compound & symmetry & functional & result \\
\hline
Ba2SrSi6O12N2 & P-3 & r2SCAN meta-GGA & rms displacement at 298 K (O, c) 0.085 Å; rms displacement at 298 K (O, perpendicular to c) 0.093 Å; rms displacement at 298 K (N, c) 0.105 Å; rms displacement at 298 K (N, perpendicular to c) 0.065 Å \\
Cs6InAs3 & P21/m & r2SCAN+rVV10 & rms displacement at 298 K (As, a) 0.142 Å; rms displacement at 298 K (As, b) 0.173 Å; rms displacement at 298 K (As, c) 0.138 Å \\
orthorhombic Bi1 Ca2 Mn1 O6 & No. 36 & r2SCAN+U & rms displacement at 298 K (Mn, a) 0.089 Å; rms displacement at 298 K (Mn, b) 0.083 Å; rms displacement at 298 K (Mn, c) 0.072 Å; rms displacement at 298 K (O, a) 0.105 Å; rms displacement at 298 K (O, b) 0.110 Å; rms displacement at 298 K (O, c) 0.096 Å \\
monoclinic Cd1 Cu2 Se1 Sn1 Te3 & No. 8 & r2SCAN+rVV10 & rms displacement at 298 K (Se, a) 0.115 Å; rms displacement at 298 K (Se, b) 0.117 Å; rms displacement at 298 K (Se, c) 0.114 Å \\
MgMn2(BO3)2 & R-3 & r2SCAN+U & rms displacement at 298 K (O, c) 0.099 Å; rms displacement at 298 K (O, perpendicular to c) 0.075 Å \\
BaS3 & Aea2 & r2SCAN+rVV10 & rms displacement at 298 K (Ba, a) 0.160 Å; rms displacement at 298 K (Ba, b) 0.144 Å; rms displacement at 298 K (Ba, c) 0.138 Å; rms displacement at 298 K (S, a) 0.165 Å; rms displacement at 298 K (S, b) 0.152 Å; rms displacement at 298 K (S, c) 0.150 Å \\
tetragonal H5 Pd1 Rb3 & No. 127 & r2SCAN meta-GGA & rms displacement at 298 K (Rb, c) 0.190 Å; rms displacement at 298 K (Rb, perpendicular to c) 0.191 Å; rms displacement at 298 K (Pd, c) 0.137 Å; rms displacement at 298 K (Pd, perpendicular to c) 0.148 Å; rms displacement at 298 K (H, c) 0.214 Å; rms displacement at 298 K (H, perpendicular to c) 0.251 Å \\
monoclinic La2 O4 & No. 12 & r2SCAN meta-GGA & rms displacement at 298 K (La, a) 0.067 Å; rms displacement at 298 K (La, b) 0.069 Å; rms displacement at 298 K (La, c) 0.068 Å; rms displacement at 298 K (O, a) 0.085 Å; rms displacement at 298 K (O, b) 0.092 Å; rms displacement at 298 K (O, c) 0.087 Å \\
rhombohedral Al1 Mo1 O6 Sc2 & No. 146 & r2SCAN+U & rms displacement at 298 K (Sc, c) 0.065 Å; rms displacement at 298 K (Sc, perpendicular to c) 0.061 Å; rms displacement at 298 K (Al, c) 0.063 Å; rms displacement at 298 K (Al, perpendicular to c) 0.060 Å; rms displacement at 298 K (Mo, c) 0.055 Å; rms displacement at 298 K (Mo, perpendicular to c) 0.052 Å \\
triclinic Ag1 Cu1 F3 & No. 2 & r2SCAN meta-GGA & rms displacement at 298 K (F, a) 0.149 Å; rms displacement at 298 K (F, b) 0.141 Å; rms displacement at 298 K (F, c) 0.152 Å \\
monoclinic C$_7$H$_2$NBr$_2$Cl & No. 11 & r2SCAN+rVV10 & rms displacement at 298 K (Cl, a) 0.160 Å; rms displacement at 298 K (Cl, b) 0.192 Å; rms displacement at 298 K (Cl, c) 0.174 Å \\
tetragonal Al8 Co1 O16 Zn3 & No. 115 & r2SCAN+U & rms displacement at 298 K (O, c) 0.062 Å; rms displacement at 298 K (O, perpendicular to c) 0.061 Å \\
rhombohedral As1 Si1 Te3 & No. 148 & r2SCAN+rVV10 & rms displacement at 298 K (Si, c) 0.163 Å; rms displacement at 298 K (Si, perpendicular to c) 0.112 Å; rms displacement at 298 K (As, c) 0.185 Å; rms displacement at 298 K (As, perpendicular to c) 0.137 Å; rms displacement at 298 K (Te, c) 0.160 Å; rms displacement at 298 K (Te, perpendicular to c) 0.118 Å \\
NaZnSiO3(OH) & P212121 & r2SCAN meta-GGA & rms displacement at 298 K (O, a) 0.106 Å; rms displacement at 298 K (O, b) 0.102 Å; rms displacement at 298 K (O, c) 0.108 Å \\
SrZr(BO3)2 & R-3 & r2SCAN meta-GGA & rms displacement at 298 K (O, c) 0.112 Å; rms displacement at 298 K (O, perpendicular to c) 0.090 Å \\
ZnPdTeO6 & P-31c & r2SCAN meta-GGA & rms displacement at 298 K (Zn, c) 0.086 Å; rms displacement at 298 K (Zn, perpendicular to c) 0.084 Å; rms displacement at 298 K (Pd, c) 0.063 Å; rms displacement at 298 K (Pd, perpendicular to c) 0.052 Å; rms displacement at 298 K (Te, c) 0.064 Å; rms displacement at 298 K (Te, perpendicular to c) 0.053 Å \\